InAs (F-43m) at a substitutional Sc doping level of 5.6×10²⁰ cm⁻³ (In-site dopant fraction x = 3.12%), regular array of uncharged dopant atoms, r2SCAN+rVV10-optimized cell of the undoped host, spin-orbit effects omitted | HSE06 on r2SCAN geometries (remark: not checked against measurements) | mean energy of the Sc d level in the conduction band (above the valence band edge) 2.40 eV | bottom of the Sc d level in the conduction band (above the valence band edge) 2.27 eV | top of the Sc d level in the conduction band (above the valence band edge) 2.57 eV | filling of the Sc d level in the conduction band 0.0 % | share on Sc of the Sc d level in the conduction band 44 %